Calculated properties

According to PBE+D3(BJ), trigonal Nb3Se7TeW (P3m1) has a volume of 21.4 A^3/atom. According to RPBE, trigonal ClNa2O8P (P3) (-1.5% [0001] uniaxial strain) (remark: doubtful: it relaxed to a cell whose proportions differ from the given one's by over 8%) has a volume of 24.1 A^3/atom.